Relaxed structures from a DFT study of these cases:
- MoF6 adsorbed on a full inhibitor layer of (dimethylamino)trimethylsilane (bound by SiMe3(NMe2) → SiC5H14N* + ½ H2; 2.0 per nm²) on bare Mo(110)
- the reaction MoF6 → MoF4* + F* + F* at a full inhibitor layer of (dimethylamino)trimethylsilane (bound by SiMe3(NMe2) → SiC5H14N* + ½ H2; 2.0 per nm²) on bare Mo(110)
- MoF6 adsorbed on a full inhibitor layer of (dimethylamino)trimethylsilane (bound by SiMe3(NMe2) → SiC5H14N* + ½ H2; 2.0 per nm²), less one molecule per cell, on bare Mo(110)
- the reaction MoF6 → MoF4* + F* + F* at a full inhibitor layer of (dimethylamino)trimethylsilane (bound by SiMe3(NMe2) → SiC5H14N* + ½ H2; 2.0 per nm²), less one molecule per cell, on bare Mo(110)

They can include metastable forms and reference structures, such as a clean host or a free molecule. Learned potentials proposed many of the starting structures, and made any amorphous part.

A slab (C15F6H42Mo89N3Si3), relaxed in r2SCAN+rVV10 with the first 44 atoms held:
158
Lattice="12.9631 0 0 -6.1003 11.8623 0 0 0 25" pbc="T T F"
Mo 6.482 0 6
Mo 9.15 0.539 6
Mo 11.819 1.078 6
Mo 1.525 1.618 6
Mo 4.194 2.157 6
Mo 6.863 2.696 6
Mo 9.532 3.235 6
Mo -0.762 3.774 6
Mo 1.906 4.314 6
Mo 4.575 4.853 6
Mo 7.244 5.392 6
Mo -3.05 5.931 6
Mo -0.381 6.47 6
Mo 2.288 7.01 6
Mo 4.957 7.549 6
Mo 7.625 8.088 6
Mo -2.669 8.627 6
Mo 0 9.166 6
Mo 2.669 9.706 6
Mo 5.338 10.245 6
Mo -4.957 10.784 6
Mo -2.288 11.323 6
Mo 0 0 8.223
Mo 2.669 0.539 8.223
Mo 5.338 1.078 8.223
Mo 8.007 1.618 8.223
Mo 10.676 2.157 8.223
Mo 0.381 2.696 8.223
Mo 3.05 3.235 8.223
Mo 5.719 3.774 8.223
Mo 8.388 4.314 8.223
Mo -1.906 4.853 8.223
Mo 0.763 5.392 8.223
Mo 3.431 5.931 8.223
Mo 6.1 6.47 8.223
Mo 8.769 7.01 8.223
Mo -1.525 7.549 8.223
Mo 1.144 8.088 8.223
Mo 3.813 8.627 8.223
Mo 6.482 9.166 8.223
Mo -3.813 9.706 8.223
Mo -1.144 10.245 8.223
Mo 1.525 10.784 8.223
Mo 4.194 11.323 8.223
Mo 6.474 0 10.43
Mo -0.765 3.783 10.443
Mo 1.943 4.266 10.431
Mo -0.38 6.477 10.421
Mo 7.618 8.103 10.421
Mo -0.006 9.18 10.45
Mo 9.144 0.534 10.468
Mo 11.8 1.066 10.455
Mo 1.526 1.609 10.465
Mo 4.208 2.128 10.456
Mo 6.892 2.724 10.474
Mo 9.544 3.261 10.477
Mo 4.575 4.826 10.467
Mo 7.257 5.405 10.481
Mo 9.908 5.924 10.49
Mo 2.309 7.012 10.468
Mo 4.954 7.545 10.471
Mo -2.685 8.642 10.451
Mo 2.674 9.715 10.461
Mo 5.326 10.229 10.459
Mo -4.967 10.795 10.475
Mo -2.293 11.319 10.48
Mo 7.97 1.66 12.519
Mo 0.822 5.379 12.528
Mo 6.075 6.407 12.54
Mo 5.329 1.106 12.56
Mo 10.7 2.191 12.586
Mo 0.359 2.623 12.592
Mo 2.986 3.175 12.649
Mo 5.683 3.778 12.572
Mo 3.447 5.966 12.648
Mo 8.784 7.002 12.613
Mo -1.501 7.557 12.611
Mo 1.154 8.155 12.632
Mo 6.519 9.192 12.607
Mo -3.85 9.627 12.596
Mo -1.124 10.315 12.603
Mo 1.504 10.777 12.61
Mo 6.823 11.832 12.572
Mo 2.697 0.575 12.723
Mo -1.829 4.86 12.687
Mo 3.843 8.588 12.687
Mo 4.128 11.34 12.658
Mo 8.433 4.364 12.892
F -2.505 9.954 14.187
F 2.061 5.668 14.397
C 1.393 3.005 14.527
H 0.552 2.254 14.638
C 8.69 6.091 14.648
Mo 0 6.498 14.58
C 2.762 11.078 14.566
H 9.929 1.723 14.73
H 6.274 7.795 14.713
H 1.753 10.574 14.662
F -1.457 5.017 14.796
F -1.626 7.632 14.814
F 1.212 8.12 14.782
H 6.256 9.613 14.771
H -3.305 6.57 14.852
H 7.911 6.824 14.907
H 7.331 1.506 14.976
H 1.016 3.935 14.966
H 8.7 0.182 15.053
N 4.395 8.631 15.144
N 8.53 3.251 15.244
C 5.856 8.677 15.22
N 2.871 0.625 15.333
H 10.653 3.26 15.308
H 4.55 3.508 15.313
H 4.386 6.529 15.273
H 4.965 0.917 15.4
C 9.821 2.573 15.439
H -4.014 10.53 15.546
H 6.491 2.897 15.624
H -5.223 11.821 15.566
C 7.436 2.365 15.655
H -1.656 11.108 15.685
C 3.982 7.384 15.83
H 5.565 11.74 15.808
C 4.207 0.288 15.876
Si 2.444 2.304 15.851
H 2.903 7.295 15.865
Si 3.664 10.124 15.867
C -4.221 11.539 15.895
Si 8.48 4.878 16.012
H 6 5.146 16.086
C 3.923 3.372 16.199
H 6.24 8.657 16.25
H 9.89 2.134 16.443
H 3.53 4.358 16.468
F 0.368 6.117 16.465
C 5.004 11.219 16.589
H 7.599 1.971 16.67
C 6.816 5.145 16.809
H 4.388 7.347 16.849
H 4.249 0.459 16.963
H 4.533 3.01 17.028
H -2.172 4.941 17.003
H 1.719 8.989 16.955
H -4.2 11.542 16.993
H 10.619 0.115 17.21
H 5.709 10.686 17.231
H 6.841 6.131 17.283
C 2.53 9.645 17.271
H 0.512 1.733 17.353
C 1.462 2.264 17.448
C 9.763 5.008 17.358
H 6.583 4.416 17.588
H 1.235 3.302 17.711
H 2.085 10.561 17.672
H 9.651 5.985 17.839
H 9.602 4.248 18.128
H 3.066 9.159 18.09
H 2.016 1.824 18.281

A slab (C15F6H42Mo89N3Si3, net moment 1.1 μB), relaxed in r2SCAN+rVV10 with the first 44 atoms held:
158
Lattice="12.9631 0 0 -6.1003 11.8623 0 0 0 25" pbc="T T F"
Mo 6.482 0 6
Mo 9.15 0.539 6
Mo 11.819 1.078 6
Mo 1.525 1.618 6
Mo 4.194 2.157 6
Mo 6.863 2.696 6
Mo 9.532 3.235 6
Mo -0.762 3.774 6
Mo 1.906 4.314 6
Mo 4.575 4.853 6
Mo 7.244 5.392 6
Mo -3.05 5.931 6
Mo -0.381 6.47 6
Mo 2.288 7.01 6
Mo 4.957 7.549 6
Mo 7.625 8.088 6
Mo -2.669 8.627 6
Mo 0 9.166 6
Mo 2.669 9.706 6
Mo 5.338 10.245 6
Mo -4.957 10.784 6
Mo -2.288 11.323 6
Mo 0 0 8.223
Mo 2.669 0.539 8.223
Mo 5.338 1.078 8.223
Mo 8.007 1.618 8.223
Mo 10.676 2.157 8.223
Mo 0.381 2.696 8.223
Mo 3.05 3.235 8.223
Mo 5.719 3.774 8.223
Mo 8.388 4.314 8.223
Mo -1.906 4.853 8.223
Mo 0.763 5.392 8.223
Mo 3.431 5.931 8.223
Mo 6.1 6.47 8.223
Mo 8.769 7.01 8.223
Mo -1.525 7.549 8.223
Mo 1.144 8.088 8.223
Mo 3.813 8.627 8.223
Mo 6.482 9.166 8.223
Mo -3.813 9.706 8.223
Mo -1.144 10.245 8.223
Mo 1.525 10.784 8.223
Mo 4.194 11.323 8.223
Mo 6.473 0 10.431
Mo -0.767 3.782 10.443
Mo 1.941 4.268 10.432
Mo -0.379 6.477 10.425
Mo 7.619 8.103 10.421
Mo -0.004 9.178 10.449
Mo 9.144 0.534 10.469
Mo 11.801 1.066 10.454
Mo 1.526 1.61 10.463
Mo 4.207 2.128 10.457
Mo 6.891 2.725 10.475
Mo 9.544 3.262 10.479
Mo 4.575 4.827 10.469
Mo 7.256 5.405 10.481
Mo 9.908 5.922 10.49
Mo 2.312 7.012 10.463
Mo 4.955 7.545 10.472
Mo -2.683 8.641 10.452
Mo 2.672 9.713 10.462
Mo 5.327 10.229 10.46
Mo -4.967 10.793 10.475
Mo -2.293 11.318 10.48
Mo 7.969 1.66 12.52
Mo 0.822 5.384 12.521
Mo 6.076 6.409 12.539
Mo 5.329 1.104 12.56
Mo 10.698 2.189 12.585
Mo 0.357 2.627 12.59
Mo 2.984 3.178 12.647
Mo 5.682 3.778 12.576
Mo 3.444 5.965 12.648
Mo 8.785 6.997 12.616
Mo -1.511 7.555 12.607
Mo 1.154 8.144 12.628
Mo 6.521 9.192 12.61
Mo -3.85 9.628 12.596
Mo -1.122 10.31 12.603
Mo 1.504 10.778 12.605
Mo 6.823 11.833 12.57
Mo 2.696 0.576 12.721
Mo -1.822 4.863 12.694
Mo 3.843 8.587 12.683
Mo 4.128 11.34 12.658
Mo 8.431 4.364 12.892
F -2.506 9.955 14.188
F 2.065 5.649 14.411
C 1.374 3.005 14.527
H 0.543 2.243 14.637
Mo 0.008 6.476 14.635
C 2.758 11.073 14.564
H 9.921 1.719 14.726
C 8.693 6.092 14.653
H 6.274 7.8 14.7
H 1.751 10.567 14.658
F -1.457 5.004 14.82
F -1.604 7.64 14.799
F 1.201 8.123 14.78
H 6.25 9.618 14.771
H -3.3 6.568 14.857
H 7.915 6.825 14.915
H 7.325 1.504 14.973
H 0.988 3.928 14.972
H 8.695 0.177 15.051
N 4.393 8.629 15.142
N 8.525 3.249 15.241
C 5.854 8.677 15.215
N 2.865 0.633 15.33
H 10.647 3.251 15.312
H 4.538 3.522 15.308
H 4.388 6.527 15.269
H 4.959 0.929 15.396
C 9.813 2.566 15.438
H -4.015 10.536 15.544
H 6.483 2.898 15.613
H -5.227 11.825 15.565
C 7.428 2.365 15.65
H -1.658 11.118 15.68
Si 2.436 2.311 15.849
C 3.982 7.381 15.826
H 5.56 11.739 15.81
C 4.202 0.299 15.873
H 2.903 7.291 15.862
Si 3.66 10.12 15.866
C -4.224 11.545 15.893
Si 8.477 4.874 16.014
H 5.997 5.147 16.084
C 3.912 3.382 16.195
H 6.241 8.651 16.244
H 9.877 2.124 16.442
H 3.518 4.366 16.469
F 0.395 6.128 16.52
C 4.999 11.216 16.59
H 7.585 1.973 16.667
C 6.812 5.143 16.808
H 4.388 7.344 16.846
H 4.245 0.468 16.959
H 4.525 3.018 17.022
H -2.18 4.927 17.015
H 1.717 8.981 16.955
H -4.202 11.549 16.991
H 10.613 0.11 17.213
H 5.704 10.682 17.23
H 6.838 6.127 17.285
C 2.528 9.639 17.271
H 0.507 1.737 17.354
C 1.456 2.269 17.448
C 9.754 4.996 17.365
H 6.578 4.412 17.585
H 1.229 3.306 17.712
H 2.082 10.554 17.672
H 9.643 5.971 17.85
H 9.587 4.234 18.132
H 3.065 9.153 18.089
H 2.012 1.829 18.28

A slab (C10F6H28Mo89N2Si2), relaxed in r2SCAN+rVV10 with the first 44 atoms held:
137
Lattice="12.9631 0 0 -6.1003 11.8623 0 0 0 25" pbc="T T F"
Mo 6.482 0 6
Mo 9.15 0.539 6
Mo 11.819 1.078 6
Mo 1.525 1.618 6
Mo 4.194 2.157 6
Mo 6.863 2.696 6
Mo 9.532 3.235 6
Mo -0.762 3.774 6
Mo 1.906 4.314 6
Mo 4.575 4.853 6
Mo 7.244 5.392 6
Mo -3.05 5.931 6
Mo -0.381 6.47 6
Mo 2.288 7.01 6
Mo 4.957 7.549 6
Mo 7.625 8.088 6
Mo -2.669 8.627 6
Mo 0 9.166 6
Mo 2.669 9.706 6
Mo 5.338 10.245 6
Mo -4.957 10.784 6
Mo -2.288 11.323 6
Mo 0 0 8.223
Mo 2.669 0.539 8.223
Mo 5.338 1.078 8.223
Mo 8.007 1.618 8.223
Mo 10.676 2.157 8.223
Mo 0.381 2.696 8.223
Mo 3.05 3.235 8.223
Mo 5.719 3.774 8.223
Mo 8.388 4.314 8.223
Mo -1.906 4.853 8.223
Mo 0.763 5.392 8.223
Mo 3.431 5.931 8.223
Mo 6.1 6.47 8.223
Mo 8.769 7.01 8.223
Mo -1.525 7.549 8.223
Mo 1.144 8.088 8.223
Mo 3.813 8.627 8.223
Mo 6.482 9.166 8.223
Mo -3.813 9.706 8.223
Mo -1.144 10.245 8.223
Mo 1.525 10.784 8.223
Mo 4.194 11.323 8.223
Mo 6.424 0.009 10.433
Mo -0.756 3.764 10.436
Mo 4.984 7.534 10.437
Mo 7.616 8.098 10.425
Mo 2.679 9.693 10.443
Mo -2.302 11.316 10.428
Mo 9.121 0.527 10.469
Mo 11.807 1.072 10.453
Mo 1.525 1.629 10.458
Mo 4.175 2.146 10.459
Mo 6.878 2.713 10.47
Mo 9.53 3.222 10.472
Mo 1.898 4.328 10.467
Mo 4.579 4.85 10.456
Mo 7.258 5.387 10.475
Mo 9.902 5.92 10.464
Mo -0.369 6.488 10.482
Mo 2.307 7.031 10.468
Mo -2.648 8.643 10.481
Mo 0.015 9.174 10.464
Mo 5.332 10.226 10.457
Mo -4.942 10.802 10.468
Mo 5.253 1.101 12.501
Mo 0.017 0.038 12.568
Mo 8.035 1.605 12.63
Mo 10.671 2.18 12.569
Mo 0.363 2.686 12.624
Mo 3.028 3.313 12.581
Mo 5.704 3.785 12.597
Mo -1.947 4.838 12.576
Mo 0.815 5.41 12.596
Mo 3.487 5.949 12.579
Mo 6.146 6.454 12.563
Mo 8.825 6.968 12.608
Mo -1.503 7.567 12.599
Mo 6.545 9.136 12.553
Mo -3.809 9.715 12.563
Mo 1.457 10.812 12.569
Mo 2.615 0.559 12.722
Mo 1.166 8.087 12.743
Mo 3.877 8.596 12.676
Mo 4.242 11.295 12.668
Mo 8.31 4.228 12.781
Mo -1.192 10.218 12.786
C -2.651 6.411 14.331
F 7.641 0.132 14.403
C 1.47 3.463 14.423
H -2.027 5.464 14.525
H 2.589 3.668 14.551
Mo 2.591 10.001 14.622
F -1.079 10.213 14.714
H -2.004 7.175 14.826
F 1.289 8.391 14.811
F 3.894 8.48 14.83
F 4.06 11.397 14.791
H 1.055 4.371 14.909
H 12.37 0.443 15.112
N 2.613 0.785 15.1
H 4.716 0.49 15.173
N 8.38 4.323 15.154
H 6.744 7.132 15.214
H 4.2 2.197 15.252
H 8.919 2.276 15.35
H 6.31 4.798 15.322
H 10.284 3.402 15.371
H -4.752 10.957 15.382
H 6.708 3.072 15.457
H -3.003 10.626 15.483
C 3.967 1.181 15.575
Si 1.363 2.01 15.619
Si 8.986 5.984 15.606
C 9.256 3.254 15.707
C 7.03 4.083 15.724
C -3.793 11.334 15.736
C -0.276 1.156 15.88
H 11.896 1.908 15.936
C 7.568 7.156 15.933
H 7.957 8.179 15.919
F 2.242 10.318 16.487
H 4.027 1.126 16.668
H -0.265 0.621 16.835
H 9.225 3.248 16.802
H 7.045 4.162 16.82
H -3.825 11.433 16.831
H 7.161 6.964 16.931
H -2.169 5.261 17.195
C 1.852 2.658 17.311
H 2.757 3.268 17.288
C 9.876 5.849 17.252
H -2.811 6.856 17.576
H 1.042 3.291 17.685
H 1.997 1.857 18.041
H 9.241 5.42 18.032

A slab (C10F6H28Mo89N2Si2), relaxed in r2SCAN+rVV10 with the first 44 atoms held:
137
Lattice="12.9631 0 0 -6.1003 11.8623 0 0 0 25" pbc="T T F"
Mo 6.482 0 6
Mo 9.15 0.539 6
Mo 11.819 1.078 6
Mo 1.525 1.618 6
Mo 4.194 2.157 6
Mo 6.863 2.696 6
Mo 9.532 3.235 6
Mo -0.762 3.774 6
Mo 1.906 4.314 6
Mo 4.575 4.853 6
Mo 7.244 5.392 6
Mo -3.05 5.931 6
Mo -0.381 6.47 6
Mo 2.288 7.01 6
Mo 4.957 7.549 6
Mo 7.625 8.088 6
Mo -2.669 8.627 6
Mo 0 9.166 6
Mo 2.669 9.706 6
Mo 5.338 10.245 6
Mo -4.957 10.784 6
Mo -2.288 11.323 6
Mo 0 0 8.223
Mo 2.669 0.539 8.223
Mo 5.338 1.078 8.223
Mo 8.007 1.618 8.223
Mo 10.676 2.157 8.223
Mo 0.381 2.696 8.223
Mo 3.05 3.235 8.223
Mo 5.719 3.774 8.223
Mo 8.388 4.314 8.223
Mo -1.906 4.853 8.223
Mo 0.763 5.392 8.223
Mo 3.431 5.931 8.223
Mo 6.1 6.47 8.223
Mo 8.769 7.01 8.223
Mo -1.525 7.549 8.223
Mo 1.144 8.088 8.223
Mo 3.813 8.627 8.223
Mo 6.482 9.166 8.223
Mo -3.813 9.706 8.223
Mo -1.144 10.245 8.223
Mo 1.525 10.784 8.223
Mo 4.194 11.323 8.223
Mo 6.452 0.038 10.444
Mo -0.751 3.761 10.436
Mo 4.574 4.85 10.446
Mo 4.972 7.541 10.436
Mo 7.611 8.104 10.431
Mo -2.285 11.31 10.449
Mo 9.145 0.534 10.466
Mo 11.804 1.067 10.463
Mo 1.53 1.617 10.462
Mo 4.184 2.152 10.456
Mo 6.88 2.718 10.48
Mo 9.546 3.234 10.459
Mo 1.899 4.32 10.461
Mo 7.254 5.401 10.476
Mo 9.905 5.92 10.466
Mo -0.372 6.483 10.477
Mo 2.295 7.025 10.469
Mo -2.677 8.615 10.45
Mo 0.006 9.177 10.48
Mo 2.681 9.702 10.469
Mo 5.32 10.237 10.47
Mo -4.947 10.802 10.468
Mo 12.942 0.027 12.577
Mo 5.293 1.072 12.582
Mo 8.079 1.708 12.58
Mo 10.651 2.187 12.576
Mo 0.381 2.686 12.617
Mo 3.014 3.297 12.585
Mo 5.733 3.786 12.605
Mo -1.933 4.851 12.577
Mo 0.807 5.412 12.605
Mo 3.481 5.913 12.564
Mo 6.139 6.446 12.557
Mo 8.821 6.985 12.617
Mo -1.498 7.599 12.629
Mo 3.885 8.561 12.633
Mo 6.551 9.154 12.555
Mo -3.794 9.718 12.58
Mo -1.193 10.179 12.577
Mo 1.575 10.787 12.63
Mo 2.662 0.556 12.708
Mo 8.369 4.347 12.789
Mo 1.155 8.033 12.758
Mo 4.178 11.292 12.75
F -0.193 11.303 14.024
F 6.427 2.051 14.101
C -2.598 6.431 14.321
C 1.461 3.384 14.456
H -1.981 5.478 14.516
H 2.579 3.565 14.592
Mo 2.661 9.927 14.722
H -1.921 7.206 14.777
F 4.048 8.481 14.762
F 1.336 8.4 14.911
F 4.181 11.237 14.943
H 12.506 0.142 14.96
H 1.052 4.284 14.953
N 2.637 0.743 15.136
N 8.352 4.464 15.213
H 4.16 2.223 15.328
H 6.961 7.413 15.32
H -4.607 10.823 15.332
H 4.734 0.551 15.416
H 8.702 2.383 15.44
H 10.167 3.376 15.421
H 6.333 5.124 15.391
H -2.851 10.613 15.461
Si 1.303 1.893 15.591
Si 9.09 6.071 15.645
C -0.285 0.92 15.717
C 3.927 1.224 15.7
H 11.807 1.577 15.675
H 6.59 3.4 15.706
C -3.691 11.264 15.726
C 9.134 3.33 15.774
C 7.006 4.396 15.846
F 1.613 11.042 15.829
C 7.796 7.365 16.022
H 8.285 8.344 15.992
H 12.654 0.399 16.682
H 3.88 1.25 16.795
H -3.751 11.318 16.822
H 9.122 3.348 16.87
H 7.074 4.589 16.925
H 7.404 7.213 17.033
H -2.074 5.19 17.163
C 1.608 2.506 17.343
C -2.928 5.864 17.254
H 2.462 3.18 17.417
H -2.541 6.844 17.55
H 0.723 3.063 17.665
H 1.748 1.689 18.056
H 9.402 5.506 18.07

A slab (C10F6H28Mo89N2Si2), relaxed in r2SCAN+rVV10 with the first 44 atoms held:
137
Lattice="12.9631 0 0 -6.1003 11.8623 0 0 0 25" pbc="T T F"
Mo 6.482 0 6
Mo 9.15 0.539 6
Mo 11.819 1.078 6
Mo 1.525 1.618 6
Mo 4.194 2.157 6
Mo 6.863 2.696 6
Mo 9.532 3.235 6
Mo -0.762 3.774 6
Mo 1.906 4.314 6
Mo 4.575 4.853 6
Mo 7.244 5.392 6
Mo -3.05 5.931 6
Mo -0.381 6.47 6
Mo 2.288 7.01 6
Mo 4.957 7.549 6
Mo 7.625 8.088 6
Mo -2.669 8.627 6
Mo 0 9.166 6
Mo 2.669 9.706 6
Mo 5.338 10.245 6
Mo -4.957 10.784 6
Mo -2.288 11.323 6
Mo 0 0 8.223
Mo 2.669 0.539 8.223
Mo 5.338 1.078 8.223
Mo 8.007 1.618 8.223
Mo 10.676 2.157 8.223
Mo 0.381 2.696 8.223
Mo 3.05 3.235 8.223
Mo 5.719 3.774 8.223
Mo 8.388 4.314 8.223
Mo -1.906 4.853 8.223
Mo 0.763 5.392 8.223
Mo 3.431 5.931 8.223
Mo 6.1 6.47 8.223
Mo 8.769 7.01 8.223
Mo -1.525 7.549 8.223
Mo 1.144 8.088 8.223
Mo 3.813 8.627 8.223
Mo 6.482 9.166 8.223
Mo -3.813 9.706 8.223
Mo -1.144 10.245 8.223
Mo 1.525 10.784 8.223
Mo 4.194 11.323 8.223
Mo -0.757 3.773 10.425
Mo 7.601 8.096 10.432
Mo -0.006 9.175 10.446
Mo 5.337 10.249 10.447
Mo 6.488 0.01 10.452
Mo 9.152 0.541 10.451
Mo 11.825 1.086 10.466
Mo 1.526 1.623 10.473
Mo 4.189 2.145 10.467
Mo 6.871 2.714 10.47
Mo 9.542 3.23 10.462
Mo 1.911 4.316 10.487
Mo 4.569 4.841 10.455
Mo 7.245 5.397 10.473
Mo 9.888 5.92 10.466
Mo -0.384 6.481 10.472
Mo 2.28 7.004 10.476
Mo 4.944 7.534 10.459
Mo -2.686 8.613 10.47
Mo 2.665 9.699 10.461
Mo -4.947 10.794 10.47
Mo -2.282 11.319 10.456
Mo -1.126 10.229 12.541
Mo 5.361 1.083 12.603
Mo 8.025 1.611 12.577
Mo 10.687 2.171 12.585
Mo 3.027 3.26 12.627
Mo 5.704 3.754 12.588
Mo -1.953 4.83 12.558
Mo 0.72 5.422 12.608
Mo 6.11 6.465 12.568
Mo 8.812 6.968 12.631
Mo -1.531 7.598 12.603
Mo 3.843 8.659 12.564
Mo 6.502 9.139 12.568
Mo -3.831 9.679 12.59
Mo 1.533 10.799 12.577
Mo 4.185 11.316 12.582
Mo 6.851 11.848 12.605
Mo 2.713 0.485 12.666
Mo 0.416 2.664 12.653
Mo 3.447 5.948 12.696
Mo 1.146 8.125 12.671
Mo 8.321 4.26 12.765
C -2.614 6.387 14.318
H -1.987 5.435 14.492
C 1.616 2.861 14.582
H 2.618 3.339 14.772
F 0.665 5.649 14.766
F 3.206 6.142 14.828
H -1.94 7.141 14.804
F 1.431 8.079 14.796
H 6.621 11.544 14.87
H 5.017 0.23 14.961
N 2.895 0.282 15.031
H 0.955 3.614 15.031
H -4.263 10.307 15.074
N 8.365 4.349 15.153
H -2.484 10.158 15.153
H 4.315 1.839 15.299
H 8.744 2.273 15.336
H 6.334 4.982 15.318
H 6.955 7.297 15.302
H 6.594 3.229 15.397
H 10.194 3.284 15.382
C 4.211 0.771 15.494
C -3.347 10.749 15.488
Si 9.083 5.956 15.646
C -0.012 0.372 15.705
Si 1.578 1.359 15.654
C 9.154 3.218 15.708
C 6.993 4.202 15.703
H 12.096 1.046 15.795
Mo 1.758 6.629 16.115
C 7.743 7.19 16.051
H 8.211 8.173 16.157
H 4.352 0.585 16.567
H -3.396 10.682 16.585
H 6.859 11.588 16.59
H 9.115 3.213 16.804
H 6.999 4.245 16.801
H 7.287 6.934 17.013
F 0.184 7.09 17.027
F 2.045 5.043 17.082
H -2.052 5.073 17.121
F 2.914 7.657 17.148
C -2.923 5.72 17.236
C 1.956 1.793 17.434
H 2.818 2.455 17.527
H -2.546 6.695 17.558
H 1.104 2.339 17.85
H 9.416 5.325 18.042
H 2.117 0.911 18.06

A slab (C10F6H28Mo89N2Si2), relaxed in r2SCAN+rVV10 with the first 44 atoms held:
137
Lattice="12.9631 0 0 -6.1003 11.8623 0 0 0 25" pbc="T T F"
Mo 6.482 0 6
Mo 9.15 0.539 6
Mo 11.819 1.078 6
Mo 1.525 1.618 6
Mo 4.194 2.157 6
Mo 6.863 2.696 6
Mo 9.532 3.235 6
Mo -0.762 3.774 6
Mo 1.906 4.314 6
Mo 4.575 4.853 6
Mo 7.244 5.392 6
Mo -3.05 5.931 6
Mo -0.381 6.47 6
Mo 2.288 7.01 6
Mo 4.957 7.549 6
Mo 7.625 8.088 6
Mo -2.669 8.627 6
Mo 0 9.166 6
Mo 2.669 9.706 6
Mo 5.338 10.245 6
Mo -4.957 10.784 6
Mo -2.288 11.323 6
Mo 0 0 8.223
Mo 2.669 0.539 8.223
Mo 5.338 1.078 8.223
Mo 8.007 1.618 8.223
Mo 10.676 2.157 8.223
Mo 0.381 2.696 8.223
Mo 3.05 3.235 8.223
Mo 5.719 3.774 8.223
Mo 8.388 4.314 8.223
Mo -1.906 4.853 8.223
Mo 0.763 5.392 8.223
Mo 3.431 5.931 8.223
Mo 6.1 6.47 8.223
Mo 8.769 7.01 8.223
Mo -1.525 7.549 8.223
Mo 1.144 8.088 8.223
Mo 3.813 8.627 8.223
Mo 6.482 9.166 8.223
Mo -3.813 9.706 8.223
Mo -1.144 10.245 8.223
Mo 1.525 10.784 8.223
Mo 4.194 11.323 8.223
Mo -0.756 3.759 10.437
Mo 2.292 7.009 10.448
Mo 7.61 8.1 10.428
Mo -2.289 11.319 10.448
Mo 9.129 0.527 10.454
Mo 11.813 1.082 10.454
Mo 1.531 1.621 10.466
Mo 4.197 2.134 10.457
Mo 6.876 2.713 10.465
Mo 9.537 3.233 10.46
Mo 1.9 4.315 10.463
Mo 4.577 4.853 10.454
Mo 7.252 5.401 10.468
Mo 9.897 5.919 10.466
Mo -0.378 6.482 10.473
Mo 4.961 7.556 10.45
Mo -2.664 8.629 10.475
Mo 0.011 9.176 10.484
Mo 2.659 9.698 10.473
Mo 5.333 10.249 10.45
Mo -4.941 10.8 10.468
Mo 0.367 11.856 10.471
Mo -0.01 0.021 12.576
Mo 5.303 1.099 12.574
Mo 8.007 1.622 12.561
Mo 10.67 2.166 12.581
Mo 0.376 2.676 12.634
Mo 3.04 3.297 12.575
Mo 5.698 3.795 12.59
Mo -1.948 4.835 12.575
Mo 0.814 5.383 12.579
Mo 3.497 5.978 12.577
Mo 6.129 6.486 12.583
Mo 8.807 6.978 12.628
Mo -1.534 7.549 12.591
Mo 3.84 8.623 12.578
Mo 6.502 9.16 12.575
Mo -3.83 9.715 12.57
Mo 4.208 11.324 12.577
Mo 2.629 0.555 12.718
Mo 1.154 8.037 12.686
Mo -1.155 10.226 12.65
Mo 1.554 10.819 12.688
Mo 8.319 4.27 12.766
C -2.627 6.406 14.335
C 1.5 3.468 14.425
H 2.616 3.714 14.528
H -2.006 5.451 14.514
F 0.959 8.175 14.814
F -0.984 9.98 14.79
F 1.459 10.715 14.836
H 1.068 4.371 14.906
H -1.977 7.153 14.851
H 4.762 0.485 15.032
N 2.657 0.786 15.091
H 4.257 2.182 15.235
N 8.348 4.354 15.152
H 12.378 0.577 15.253
H 8.736 2.279 15.335
H 6.316 4.971 15.329
H 6.909 7.288 15.314
H 6.589 3.22 15.416
H 10.181 3.297 15.361
H -3.016 10.601 15.422
H -4.747 10.998 15.418
C 4.032 1.152 15.517
Si 9.052 5.969 15.645
Si 1.455 2.045 15.655
C 9.146 3.227 15.701
C 6.983 4.198 15.713
C -3.76 11.339 15.728
C -0.192 1.248 16.022
C 7.718 7.21 16.042
H -0.932 2.045 16.147
H 8.189 8.197 16.092
Mo 0.452 9.591 16.128
H 4.165 1.026 16.597
H 9.118 3.22 16.796
H 6.999 4.244 16.811
H -3.725 11.42 16.823
H -0.135 0.698 16.966
H 7.293 6.992 17.027
F -0.75 8.406 16.959
H -2.098 5.072 17.129
H 2.976 3.294 17.216
C 10.005 5.736 17.239
F 1.962 9.253 17.15
F -0.099 11.063 17.164
C 2.059 2.708 17.302
H -2.573 6.712 17.547
H 1.289 3.368 17.712
H 2.228 1.915 18.035
H 9.378 5.353 18.048
